Calculated properties

Sc4Ni3Ir in Pmmm was studied in r2SCAN meta-GGA, where its reflectance (450 nm) equals 35 %, its reflectance (550 nm) equals 34 %, its reflectance (633 nm) equals 45 % and its reflectance (650 nm) equals 48 %. La3RhPd2In2Sn in #38 was studied in r2SCAN meta-GGA, where its reflectance (450 nm) equals 46 %, its reflectance (550 nm) equals 48 %, its reflectance (633 nm) equals 49 % and its reflectance (650 nm) equals 51 %. TaRu6In5 in #65 was studied in r2SCAN meta-GGA, where its reflectance (450 nm) equals 49 %, its reflectance (550 nm) equals 47 %, its reflectance (633 nm) equals 46 % and its reflectance (650 nm) equals 45 %. Within r2SCAN meta-GGA, YZn3Ga in #107 is found to have a reflectance (450 nm) of 49 %, a reflectance (550 nm) of 48 %, a reflectance (633 nm) of 49 % and a reflectance (650 nm) of 50 %. Within r2SCAN meta-GGA, Ag2Au9Zn4 in #164 is found to have a reflectance (450 nm) of 72 %, a reflectance (550 nm) of 84 %, a reflectance (633 nm) of 84 % and a reflectance (650 nm) of 84 %. Sc2Zn3Ga4 in #64 was studied in r2SCAN meta-GGA, where its reflectance (450 nm) equals 58 %, its reflectance (550 nm) equals 60 %, its reflectance (633 nm) equals 62 % and its reflectance (650 nm) equals 63 %. Y5SiS4 in I4/m was studied in r2SCAN meta-GGA, where its reflectance (450 nm) equals 25 %, its reflectance (550 nm) equals 24 %, its reflectance (633 nm) equals 17 % and its reflectance (650 nm) equals 16 %. Within r2SCAN meta-GGA, Hf4InC2P in P-6m2 is found to have a reflectance (450 nm) of 41 %, a reflectance (550 nm) of 47 %, a reflectance (633 nm) of 50 % and a reflectance (650 nm) of 52 %. Within r2SCAN meta-GGA, La2MgPt2Al3 in #8 is found to have a reflectance (450 nm) of 52 %, a reflectance (550 nm) of 56 %, a reflectance (633 nm) of 57 % and a reflectance (650 nm) of 57 %. Within r2SCAN meta-GGA, Hf8In2C3N3 in #164 is found to have a reflectance (450 nm) of 49 %, a reflectance (550 nm) of 55 %, a reflectance (633 nm) of 56 % and a reflectance (650 nm) of 56 %. CaAu2Ga in #194 was studied in r2SCAN meta-GGA, where its reflectance (450 nm) equals 43 %, its reflectance (550 nm) equals 66 %, its reflectance (633 nm) equals 74 % and its reflectance (650 nm) equals 75 %. Within r2SCAN meta-GGA, TiIr5 in #65 is found to have a reflectance (450 nm) of 66 %, a reflectance (550 nm) of 66 %, a reflectance (633 nm) of 66 % and a reflectance (650 nm) of 67 %. Within r2SCAN meta-GGA, SrMg6Si2 in #123 is found to have a reflectance (450 nm) of 67 %, a reflectance (550 nm) of 69 %, a reflectance (633 nm) of 64 % and a reflectance (650 nm) of 63 %. Within r2SCAN meta-GGA, Ti2CuN in Cmcm is found to have a reflectance (450 nm) of 48 %, a reflectance (550 nm) of 53 %, a reflectance (633 nm) of 53 % and a reflectance (650 nm) of 54 %. Cu6Si in R-3m was studied in r2SCAN meta-GGA, where its reflectance (450 nm) equals 50 %, its reflectance (550 nm) equals 54 %, its reflectance (633 nm) equals 61 % and its reflectance (650 nm) equals 67 %. Within r2SCAN meta-GGA, MgZrPt4Zn2 in #123 is found to have a reflectance (450 nm) of 49 %, a reflectance (550 nm) of 50 %, a reflectance (633 nm) of 54 % and a reflectance (650 nm) of 55 %. HfFe4Rh in #216 was studied in r2SCAN meta-GGA, where its reflectance (450 nm) equals 53 %, its reflectance (550 nm) equals 61 %, its reflectance (633 nm) equals 65 % and its reflectance (650 nm) equals 65 %. Within r2SCAN meta-GGA, Cu2Ge2AsP3 in #5 is found to have a reflectance (450 nm) of 32 %, a reflectance (550 nm) of 24 %, a reflectance (633 nm) of 18 % and a reflectance (650 nm) of 23 %. Mg6NiBi2 in #189 was studied in r2SCAN meta-GGA, where its reflectance (450 nm) equals 63 %, its reflectance (550 nm) equals 65 %, its reflectance (633 nm) equals 62 % and its reflectance (650 nm) equals 61 %. Within r2SCAN meta-GGA, SrPd2GeSi in #107 is found to have a reflectance (450 nm) of 30 %, a reflectance (550 nm) of 52 %, a reflectance (633 nm) of 61 % and a reflectance (650 nm) of 59 %. MgNb2Ni9 in #123 was studied in r2SCAN meta-GGA, where its reflectance (450 nm) equals 65 %, its reflectance (550 nm) equals 64 %, its reflectance (633 nm) equals 65 % and its reflectance (650 nm) equals 65 %. Within r2SCAN meta-GGA, ZrPdCu4 in F-43m is found to have a reflectance (450 nm) of 49 %, a reflectance (550 nm) of 53 %, a reflectance (633 nm) of 59 % and a reflectance (650 nm) of 58 %. Pd2CuGe in #63 was studied in r2SCAN meta-GGA, where its reflectance (450 nm) equals 49 %, its reflectance (550 nm) equals 54 %, its reflectance (633 nm) equals 55 % and its reflectance (650 nm) equals 55 %. Pt5Cu2Si in Pbam was studied in r2SCAN meta-GGA, where its reflectance (450 nm) equals 53 %, its reflectance (550 nm) equals 59 %, its reflectance (633 nm) equals 63 % and its reflectance (650 nm) equals 63 %.